[PBE+D3(BJ)] ordered Cd0.5Zn0.5Al2O4 [F-43m, cubic]: electron effective mass m* = 0.32 m₀
[PBE] wurtzite indium arsenide: lattice constant a = 4.356 Å, unit-cell edge length c = 7.158 Å, density = 5.357 g/cm^3, mean nearest-neighbour distance = 2.671 Å; vs measured: a = 4.274 Å (wurtzite); InAs (F-43m): density 5.66 g/cm³ (given as specific gravity)